Simulation summary

With PET-OMAD-S (machine-learned potential), we obtain for Mg5CdS2Se2Te2 (P1) (remark: without LO-TO splitting) a highest zone-center phonon frequency of 331 cm-1. With r2SCAN, we obtain for SrSn₂S₃ (I4/mmm, no. 139) a mean electron effective mass of 0.12 m_e. With rVV10, we obtain for TiSnTaS₆ (P3m1, no. 156) a density of states within about 0.2 eV of the Fermi level of 0.339 states/eV per atom. With PBEsol, we obtain for GaAl₂Sb₃ (Imm2, no. 44) a density of 4.683 g/cm³, a mean distance to the nearest neighbour of 2.652 Å, a lattice constant a of 4.342 Å, a lattice constant b of 13.02 Å, a lattice constant c of 6.133 Å and a mean distance from the Sb site to its 4 nearest neighbours of 2.658 Å. Calculations on ordered Ca₀.₅Sr₀.₅Se₀.₅Te₀.₅ (R3m, no. 160) with WC (remark: without LO-TO splitting) yield a highest zone-center phonon frequency of 215 cm-1. Calculations on Sr₃Se₂Te (P3̄m1, no. 164) with r2SCAN yield a lattice constant a of 4.537 Å, a lattice constant c of 11.15 Å, a density of 4.582 g/cm³ and a mean distance to the nearest neighbour of 3.190 Å. With HSE06, we obtain for CaLa₃ (P6̄m2, no. 187) (using the CaY₃ cell parameters) a calculated band gap of 0.00 eV. With PET-MAD-S 1.6 (machine-learned potential), we obtain for AgAl₃Sb₂Te₂ (P4̄m2, no. 115) (remark: without LO-TO splitting) a highest zone-center phonon frequency of 336 cm-1.